Simulation summary

[r2SCAN] amorphous InGaZnO4, O atom (bonded to 2 In, 1 Ga and 1 Zn; 3.57 Å from the defect) at interstitial H (charge +1; as a hydroxyl; nearest metals Ga at 2.4 Å, Ga at 2.7 Å, Zn at 2.7 Å, Ga at 2.8 Å and Ga at 3.2 Å) (remark: not checked against measurements; a learned potential made the glass; includes a lasting rearrangement of the glass; without the cell's charged background, about 0.2 eV higher per unit of positive charge; with the core hole its sign may differ): O 1s XPS binding energy shift (initial-state approximation) referenced to the mean of all O sites in the defect-free film = 0.33 eV, O 1s BE shift (initial state only, same atom, defective minus pristine) = -0.02 eV